[r²SCAN] tetragonal Rh2ZnGe in P4/mmm: ab-plane ρ × λ = 12.03 10⁻¹⁶ Ω m², c-axis resistivity–mean free path product = 22.77 10⁻¹⁶ Ω m²
[GGA-PBEsol] hexagonal YAu5 in P6/mmm: ab-plane ρ × λ = 23.15 10⁻¹⁶ Ω m², c-axis resistivity–mean free path product = 8.748 10⁻¹⁶ Ω m², VRH Poisson's ratio = 0.377, polycrystalline longitudinal elastic wave velocity v_l = 3.564 km/s, isotropic aggregate V_S = 1.582 km/s, Debye temperature from elastic wave velocities = 196.5 K